Calculated properties

Compound	Case	Functional	Remark	Result
three-step thermal ALD process for MoSi2 with a MoCl4 dose, a SiH4 dose and a H2 dose, in that order, on Mo/Si-terminated tetragonal MoSi2(110)	doses: 10 Pa for 2 s then 100 Pa for 10 s then 100 Pa for 10 s, with 5 s purges	a mean-field microkinetic model on optB88-vdW//rev-vdW-DF2 (worse than guessing on published processes)	this model missed its lab check; self-limited growth; the amount may depend on the film's assumed reach	net Mo deposition per ALD cycle at 300 °C 22 atoms/nm²; net Si deposition per ALD cycle at 300 °C 45 atoms/nm²; net Mo deposition per ALD cycle at 400 °C 26 atoms/nm²; net Si deposition per ALD cycle at 400 °C 52 atoms/nm²
thermal ALD of Mo on Mo(110) from MoH2(EtCp)2, then H2	doses: 10 Pa for 2 s then 100 Pa for 10 s, with 5 s purges	a mean-field microkinetic model on RPBE//rev-vdW-DF2 (worse than guessing on published processes)	this model missed its lab check; the precursor already loosens a ligand as it lands; the model has no sink for the precursor's carbon, so any that stays limits growth; self-limited growth, with solid Mo2C favoured; growth that counts as self-limited may still rise with the dose	net Mo deposition per ALD cycle at 200 °C 1.3 atoms/nm²